DFT results

non-crystalline (HfO₂)₀.₆₇₅(Nb₂O₅)₀.₂₀₅(Y₂O₃)₀.₁₁₉ | r2SCAN+rVV10 (remark: a learned potential made the glass) | Cahill-Pohl minimum thermal conductivity at 300 K: 0.92 W/m·K | high-temperature minimum thermal conductivity (Cahill model): 1.0 W/m·K | longitudinal wave velocity: 4.88 km/s | transverse acoustic velocity: 2.60 km/s
non-crystalline (Al₂O₃)₀.₄₇₄(Y₂O₃)₀.₂₈₁(SrO)₀.₂₄₆ | r2SCAN+rVV10 (remark: a learned potential made the glass) | Cahill-Pohl minimum thermal conductivity at 300 K: 1.0 W/m·K | high-temperature minimum thermal conductivity (Cahill model): 1.2 W/m·K | longitudinal wave velocity: 5.90 km/s | transverse acoustic velocity: 3.19 km/s
non-crystalline Ga₁₇Ge₂₆As₂₆Se₃₁ (at.%) | r2SCAN+rVV10 (remark: a learned potential made the glass; its conductivities tend to be high) | Cahill-Pohl minimum thermal conductivity at 300 K: 0.44 W/m·K | high-temperature minimum thermal conductivity (Cahill model): 0.46 W/m·K | longitudinal wave velocity: 3.34 km/s | transverse acoustic velocity: 1.89 km/s
non-crystalline As₂₃Te₇₇ (at.%) | r2SCAN+rVV10 (remark: a learned potential made the glass; its conductivities tend to be high) | Cahill-Pohl minimum thermal conductivity at 300 K: 0.23 W/m·K | high-temperature minimum thermal conductivity (Cahill model): 0.23 W/m·K | longitudinal wave velocity: 2.14 km/s | transverse acoustic velocity: 1.17 km/s
amorphous Ti37La36Hf27 oxide | r2SCAN+rVV10 (remark: a learned potential made the glass) | Cahill-Pohl minimum thermal conductivity at 300 K: 0.89 W/m·K | high-temperature minimum thermal conductivity (Cahill model): 0.99 W/m·K | longitudinal wave velocity: 4.98 km/s | transverse acoustic velocity: 2.55 km/s
amorphous Sn15Se85 | r2SCAN+rVV10 (remark: a learned potential made the glass; its conductivities tend to be high) | Cahill-Pohl minimum thermal conductivity at 300 K: 0.23 W/m·K | high-temperature minimum thermal conductivity (Cahill model): 0.23 W/m·K | longitudinal wave velocity: 2.00 km/s | transverse acoustic velocity: 1.06 km/s
non-crystalline (HfO₂)₀.₇₀₁(Y₂O₃)₀.₂₉₉ | r2SCAN+rVV10 (remark: a learned potential made the glass) | Cahill-Pohl minimum thermal conductivity at 300 K: 0.90 W/m·K | high-temperature minimum thermal conductivity (Cahill model): 1.0 W/m·K | longitudinal wave velocity: 4.89 km/s | transverse acoustic velocity: 2.53 km/s
amorphous Si67H33 at 2.074 g/cm³ | r2SCAN+rVV10 (remark: a learned potential made the glass) | Cahill-Pohl minimum thermal conductivity at 300 K: 1.1 W/m·K | high-temperature minimum thermal conductivity (Cahill model): 1.3 W/m·K | longitudinal wave velocity: 6.83 km/s | transverse acoustic velocity: 3.81 km/s